1. SrGa2Te4 (space group Cccm, no. 66): r2SCAN+rVV10 mean on site force constant (Sr) 47 N/m, mean on site force constant (Ga) 125 N/m, mean on site force constant (Te) 95 N/m
2. Ti5Si4 (space group P4_12_12, no. 92): r2SCAN mean on site force constant (Ti) 188 N/m, mean on site force constant (Si) 192 N/m
3. Ba2ZnRhO6 (space group Fm-3m, no. 225): r2SCAN mean on site force constant (Ba) 106 N/m, mean on site force constant (Zn) 101 N/m, mean on site force constant (Rh) 548 N/m, mean on site force constant (O) 142 N/m
4. Sr8N4S (space group F-43m): r2SCAN+rVV10 mean on site force constant (Sr) 93 N/m, mean on site force constant (N) 79 N/m, mean on site force constant (S) 89 N/m
5. SrEr2O4 (space group Pnma, no. 62): r2SCAN mean on site force constant (Sr) 122 N/m, mean on site force constant (Er) 256 N/m, mean on site force constant (O) 153 N/m
6. CaMnTeO6 (space group P312, no. 149): r2SCAN+U mean on site force constant (Ca) 106 N/m, mean on site force constant (Mn) 499 N/m, mean on site force constant (Te) 744 N/m, mean on site force constant (O) 246 N/m
7. SrMn(SeO4)2 (space group R-3, no. 148): r2SCAN+U mean on site force constant (Sr) 49 N/m, mean on site force constant (Mn) 127 N/m, mean on site force constant (Se) 951 N/m, mean on site force constant (O) 258 N/m
8. Nb7B6C3 (space group Cmmm, no. 65): r2SCAN mean on site force constant (Nb) 295 N/m, mean on site force constant (B) 236 N/m, mean on site force constant (C) 242 N/m